First-principles data

Crystal	Space group	Case	Functional	Result
alpha-TeVO4	P21/c	(001) surface, 6.0 Å film	r2SCAN+rVV10	magnetization M 0.17 μB per atom
orthorhombic Sr2CaIr	Pnma, no. 62	(010) facet, 14.5 Å film	r2SCAN+SOC	computed bandgap 0.00 eV
orthorhombic cesium calcium bromide	Cmcm, no. 63	Rb_Cs, 1 in 6	r²SCAN	a-axis length 4.337 Å; b lattice parameter 14.83 Å; unit-cell parameter c 11.15 Å; mean distance between the dopant and its 8 nearest neighbours 3.618 Å; ΔV/V (per-atom volumes) -0.938 %
tetragonal palladium(II) oxychloride	I4_1/amd, no. 141	V_Cl^{0}, 30-atom cell	r²SCAN	average outward displacement of the defect's nearest neighbors -0.032 Å; max. displacement of host atoms 0.400 Å